First-principles data

[DFT (r2SCAN)] La2PtIn3 in P6_3/mmc: nearest-neighbour Pt–In distance = 2.86 Å, nearest-neighbour La–La distance = 3.23 Å
[DFT (r2SCAN)] YZn6Ga2 in P4/mmm: nearest-neighbour Ga–Ga distance = 2.44 Å, nearest-neighbour Zn–Ga distance = 2.52 Å, nearest-neighbour Zn–Zn distance = 2.70 Å, nearest-neighbour Y–Ga distance = 3.10 Å